HfTiS4 (C2/m), sheet, 4 layers by HSE06+D3 => calculated band gap E$_g$ 1.2 eV
SrAu$_3$Zn$_2$ (P6/mmm, No. 191), substitutional Al on the Zn site, substituted fraction x = 1/12 by DFT-r2SCAN => D(E) averaged from about 0.4 eV below to about 0.4 eV above E$_F$ 0.372 states/eV per atom
AuCuIn$_4$ (P4/mmm, No. 123) by DFT-PBEsol (remark: without LO-TO splitting) => highest phonon wavenumber at q = 0 (without LO–TO splitting) 165 cm^-1
Ca$_4$Te$_3$Se (Pm$\bar{3}$m, No. 221), neutral vacant Te site, cell size N$_{atoms}$ = 32 by DFT-HSE06 => calculated largest E$_g$ near the Fermi energy 1.632 eV, calculated occupied-unoccupied gap 0.857 eV
La$_2$AgSi$_2$ (C2/m, No. 12) by r²SCAN-L => D(E) averaged from about 0.4 eV below to about 0.4 eV above E$_F$ 0.646 states/eV per atom
TaNbP$_2$ (C2, No. 5), substitutional Hf on the Ta site (site 2 of 2), substituted fraction x = 1/9 by WC (remark: doubtful: it includes the strain energy of another functional's geometry) => substitution energy E$_{sub}$ -0.3 eV
Ag4Cu (R-3m), (0001) surface, 11.4 Å film by DFT-HSE06 => calculated band gap E$_g$ 0.0 eV
ZrInAl$_2$ (I$\bar{4}$m2, No. 119), neutral vacant Al site (site 1 of 2), vs. pure elements, 36 atoms/cell by DFT-PBEsol => energy of formation 2.3 eV
Ga3AlP2Sb2 (C2), neutral Sb vacancy, 32-atom cell by DFT (LDA) => calculated occupied-unoccupied gap 0.000 eV
Sc$_6$Ga$_2$N (Fm$\bar{3}$m, No. 225) by DFT-PBEsol => lowest zone-centre optic mode frequency (negative when imaginary) 84.77 cm^-1
Pt$_2$GaSi (P2$_1$/m, No. 11), (001) facet, 18.7 Å thin film by r²SCAN+SOC => D(E) averaged from about 0.2 eV below to about 0.2 eV above E$_F$ 0.290 states/eV per atom
Ti$_2$In$_2$N (R$\bar{3}$m, No. 166), neutral antisite In on the Ti sublattice, cell size N$_{atoms}$ = 35 by DFT-r2SCAN => D(E) averaged from about 0.4 eV below to about 0.4 eV above E$_F$ 0.429 states/eV per atom